Calculations on Ca3WO6 in P21/c (compare: structure) with LDA against the same structure relaxed again yield an energy in LDA above the lower structure in its try's report of 6 meV per atom.

Calculations on LuMg2 in Cmcm (compare: structure) with LDA against the same structure yield an energy in LDA above the lower structure in its try's report of -10 meV per atom.

Calculations on pyrochlore Lu2Ti2O7 in Fd-3m (compare: structure) with LDA against the same structure relaxed again yield an energy in LDA above the lower structure in its try's report of -28 meV per atom.

Calculations on ScZrNi in P4/mbm (compare: structure) with LDA against the same structure relaxed again yield an energy in LDA above the lower structure in its try's report of 64 meV per atom.

Calculations on ErNiSn in P6$_{3}$mc (compare: structure) with LDA against the same structure relaxed again yield an energy in LDA above the lower structure in its try's report of 53 meV per atom.

With LDA against the same structure relaxed again, we obtain for Pd3Pb2S2 in R-3m (compare: structure) an energy in LDA above the lower structure in its try's report of 9 meV per atom.

Calculations on niobium pentoxide in Pnma (compare: structure) with LDA against the same structure relaxed again yield an energy in LDA above the lower structure in its try's report of 57 meV per atom.

With LDA against the same structure relaxed again, we obtain for CsCl-type PdAl (compare: structure) an energy in LDA above the lower structure in its try's report of 46 meV per atom.